We ran r2SCAN on Zn₉O₈F₂ (P-4m2) and found that its magnetic moment per atom is 0.0 Bohr magnetons per atom.

We ran HSE06 on Hg₃CrO₆ (R3m) and found that its calculated minimum direct band gap is 3.02 eV.

We ran r2SCAN on Ir3PtSb4 (P63/mmc) and found that its ΔH_f is -0.3 eV/atom.

When Zr3Ge2C2 (R-3m) is calculated with r2SCAN, the calculated E_gap is 0.0 eV.

We ran r2SCAN on NdRuSi2 (P21/m) and found that its ΔH_f is -0.9 eV/atom.

When a (102) slab of OsIr (P4/nmm) is calculated with RPBE, the RPBE molecular adsorption energy of N₂ is -0.32 eV.

We ran r²SCAN+rVV10 on InBrCl2 (Cccm) and found that its electron effective mass is 0.48 mₑ.

We ran r2SCAN on a (110) slab of Ti₂RuOs (Fm-3m) and found that its E_surf is 3.0 J m-2.

We ran HSE06 on BaAc2Al2TiO9 (P3m1) and found that its calculated minimum direct band gap is 4.57 eV and its calculated electronic band gap E_g with SOC included is 4.43 eV.

When Y₈O₁₀(O₂)F₂ (C2/m) is calculated with r2SCAN, the magnetic moment per atom is 0.0 Bohr magnetons per atom.

When Y₄SiTe₄ (I4/m) is calculated with r2SCAN, the ρ_calc is 5.18 g/cm^3, the energy relative to competing phases is 156 meV per atom, the atomisation energy per atom is 4.73 eV/atom and the DOS(E_F) is 0.31 per eV per atom.

We ran r2SCAN on Fe₃Ga₂ (R-3m) and found that its magnetic moment per atom is 1.5 Bohr magnetons per atom.

In the lab, Co2NbAl (L2_1, Fm-3m) shows a saturation moment per atom of 0.338 μB. We ran r2SCAN on Co₂NbAl (P4/mmm) and found that its magnetic moment per atom is 0.0 Bohr magnetons per atom.

We ran r²SCAN+rVV10 on CaAg2Sn2Cl8 (Pnn2) and found that its magnetic moment per atom is 0.0 Bohr magnetons per atom.

When TiWC₂ (P6₃/mmc) is calculated with r2SCAN, the modulus of rigidity is 215 GPa and the E is 524 GPa.

We ran r2SCAN on Zr10ON10 (P1) and found that its bulk modulus K is 234 GPa.